DFT results

Nb2Pt [I4/mcm] by LDA (remark: doubtful: it includes the strain energy of another functional's geometry) -> formation enthalpy -0.38 eV per atom